According to hybrid DFT (HSE06), the (001) FeCo3Ge surface (Cmcm) (4.0 Å slab) (remark: doubtful: it includes the strain energy of another functional's geometry) has a surface energy γ of 1.79 J m⁻². According to HISS, the (010) ThZrTiO6 surface (Cm) (5.8 Å slab) (remark: doubtful: it includes the strain energy of another functional's geometry) has a surface energy γ of 1.14 J m⁻². At the DFT (r2SCAN) level, the (110) BaAg3Sb2 surface (C2/m) (4.4 Å slab) shows a surface energy γ of 0.59 J m⁻². According to DFT (r2SCAN), the (10-10) PdAuIn2 surface (P-3m1) (10.9 Å slab) has a surface energy γ of 0.78 J m⁻². At the hybrid DFT (HSE06) level, the (100) Li2RaSnSe4 surface (I-42m) (10.7 Å slab) shows a surface energy γ of 0.34 J m⁻². At the DFT (r2SCAN) level, the (10-10) Zr6CN2 surface (P-31m) (19.6 Å slab) shows a surface energy γ of 1.99 J m⁻². At the DFT (r2SCAN) level, the (11-20) surface of ScPdGa (P-6m2) (10.9 Å film) shows a surface energy γ of 1.65 J m⁻². At the DFT-LDA level, the (001) beta-BiFeO3 surface (Pnma) (8.1 Å slab) (remark: not the ground state; doubtful: it includes the strain energy of another functional's geometry) shows a surface energy γ of 1.39 J m⁻².